Calculated properties

TlInTiF₆ (#8), fluorine-site chlorine (site 3 of 4), 1 out of 24; SevenNet-l3i5 (machine-learned potential); substitution energy 2.15 eV
ZrMoSe₃Te (#156), selenium-site antimony (site 2 of 3), 1 out of 12; LAK (remark: doubtful: it includes the strain energy of another functional's geometry); substitution energy 1.43 eV
MnTi₃C₂As₂ (#156), carbon-site boron (next to 3 Mn and 3 Ti), 1 out of 8; DFT (PBEsol); substitution energy 0.15 eV
lanthanum stannate pyrochlore, oxygen-site germanium (next to 2 Sn), 1 out of 28; hybrid DFT (HSE06); substitution energy 9.06 eV
Bi₂Al₄O₉ (#55), oxygen-site germanium (site 3 of 4), 1 out of 18; DFT (PBEsol) (remark: doubtful: the cell isn't fully relaxed); substitution energy 8.97 eV
FeIn2Se4 (I-42m), Zn substituting for Fe, 1 in 5; DFT (PBEsol); substitution energy -1.49 eV
Cr2Co (I4/mmm), Mn substituting for Co, 1 in 9; PET-OMat-S (machine-learned potential); substitution energy 0.37 eV
Ga₅Al₃As₈ (#115), arsenic-site silicon (next to 1 Al and 3 Ga), 1 out of 32; r²SCAN+rVV10 (remark: doubtful: it includes the strain energy of another functional's geometry); substitution energy 1.85 eV
lithium monophosphide (LiP) (#14), lithium-site sodium (9-fold site), 1 out of 32; DFT (r2SCAN); substitution energy 0.48 eV
Pb7S2Te5 (P-1), Sb substituting for Pb (next to 6 Te), 1 in 14; optB86b-vdW (remark: doubtful: it includes the strain energy of another functional's geometry); substitution energy 1.09 eV
MgBi₄O₈ (#2), oxygen-site nitrogen (next to 3 Bi), 1 out of 16; hybrid DFT (HSE06); substitution energy 4.64 eV
Cr₂₃C₆ (#225), chromium-site iron (12-fold site), 1 out of 23; hybrid DFT (HSE06); substitution energy -0.26 eV
orthorhombic BeSiN2 (Pna21), Se substituting for N (site 2 of 2), 1 in 32; hybrid DFT (HSE06); substitution energy 7.23 eV
pyrite-type platinum pernitride, platinum-site manganese, 1 out of 16; DFT (PBEsol); substitution energy -0.61 eV
MgScIrNi (F-43m), Fe substituting for Ir, 1 in 8; DFT (PBEsol); substitution energy 2.06 eV
Sc₈CuC₄ (#2), scandium-site hafnium (site 1 of 2), 1 out of 16; DFT (PBEsol) (remark: doubtful: it relaxed to a cell whose proportions differ from the given one's by over 8%); substitution energy -0.21 eV
Fe₂AlGe (#225), iron-site chromium, 1 out of 16; SevenNet-l3i5 (machine-learned potential); substitution energy 0.42 eV
tetragonal Pt₃Al (#127), aluminum-site zirconium, 1 out of 8; vdW-DF-cx (remark: doubtful: it includes the strain energy of another functional's geometry); substitution energy -1.24 eV
Pd₂₅Ge₉ (#147), germanium-site antimony (8-fold site), 1 out of 9; r²SCAN+SOC; substitution energy 0.29 eV
Sc₄AuZnGa₂ (#166), zinc-site lithium, 1 out of 4; DFT (r2SCAN); substitution energy 0.38 eV
InGaPSb (P3m1), Se substituting for Sb, 1 in 9; hybrid DFT (HSE06) (remark: doubtful); substitution energy 0.19 eV
TaAl₂ (#62), tantalum-site titanium, 1 out of 8; SevenNet-0 (machine-learned potential); substitution energy -0.33 eV
L12 Pt₃Ag (#221), platinum-site molybdenum, 1 out of 24; r²SCAN-L (remark: doubtful: it includes the strain energy of another functional's geometry); substitution energy -0.16 eV
Hf₂CSb (#166), carbon-site phosphorus, 1 out of 7; PET-OMat-S (machine-learned potential); substitution energy -0.01 eV
Be₂Ge₂P₃As (#5), beryllium-site gallium, 1 out of 8; DFT (r2SCAN); substitution energy 1.01 eV
Au₄Zn₃In (#51), indium-site aluminum, 1 out of 4; hybrid DFT (HSE06); substitution energy -0.53 eV
Ru₂B₃ (#194), ruthenium-site tantalum, 1 out of 16; hybrid DFT (HSE06); substitution energy 0.68 eV
rock-salt indium arsenide (#225), indium-site palladium, 1 out of 16; DFT (r2SCAN) (remark: doubtful); substitution energy -0.10 eV
W₃MoGe₂Si₆ (#12), silicon-site aluminum (next to 3 Mo, 5 Si and 2 W), 1 out of 18; DFT (PBEsol); substitution energy 0.19 eV
AuInTe₂ (#4), tellurium-site selenium (4-fold site), 1 out of 16; DFT (r2SCAN) (remark: doubtful: it includes the strain energy of another functional's geometry); substitution energy -0.21 eV
SrIn₅ (#216), indium-site cadmium (6-fold site), 1 out of 20; DFT (PBEsol) (remark: doubtful); substitution energy 0.00 eV
TaMoTe₄, tellurium-site iodine (site 2 of 4) in a sheet, 1 out of 24; PET-OMat-S (machine-learned potential); substitution energy 0.05 eV